{"compound": "bond scission of adsorbed SiHF3 that gives SiHF2* and F* on rhodium (100)", "method": "harmonic transition-state theory on r2SCAN+rVV10//rev-vdW-DF2", "remark": "the same calculation in rev-vdW-DF2 missed its lab check on barriers; it probably has a faster way to split; DFT didn't follow the whole path", "lg(k_fwd/s⁻¹) at 200 °C": 5.6, "lg(k_fwd/s⁻¹) at 300 °C": 6.7, "lg(k_fwd/s⁻¹) at 400 °C": 7.5, "common logarithm of the rate constant of the back reaction in s⁻¹ per site, at 300 °C and unit coverages": 8.6, "base-10 logarithm of the reactive sticking coefficient at 300 °C": -5.7}
{"compound": "clean Ir(111) surface", "system": "band of the rock of CH2 bonded to C and Ir (mixed with the rock of CH3 bonded to C; one mode per cell) at the reacting site after the step ZnEt2 → ZnEt* + Et*, lateral cell size 1.0 nm²", "method": "rev-vdW-DF2", "remark": "such values missed their lab check in r2SCAN+rVV10; the product may have lower forms", "harmonic vibrational wavenumber ν̃ [cm^-1]": 647}
{"compound": "clean W(110) surface", "system": "O atom (in C3NiO3; bonded to C) of the adsorbed product of the step Ni(CO)4 → Ni(CO)3* + CO*, adsorbed at an areal density of 0.88/nm²", "method": "r2SCAN ΔSCF on r2SCAN+rVV10 geometries", "remark": "its lab check passed, but had no case like this; the product may have lower forms; a charge-transfer final state, so the main line may lie higher", "O 1s core-level binding energy relative to E_F (calibrated against one experimental peak) [eV]": 532.65}
{"compound": "Ta(CH3)2Cl2F + HF → Ta(CH3)Cl2F2 + CH4 TS (protolysis, gas phase)", "system": "on the S = 0 spin surface", "method": "ωB97X-D3(BJ)", "Ta···C separation in the bond undergoing cleavage [Å]": 2.32, "Ta-C Mayer bond order (breaking bond)": 0.75, "H···F separation in the bond undergoing cleavage [Å]": 1.08, "H-F Mayer bond order (breaking bond)": 0.57, "r(Ta–F) for the bond being formed [Å]": 2.26, "Mayer bond order of the developing tantalum–fluorine bond": 0.36}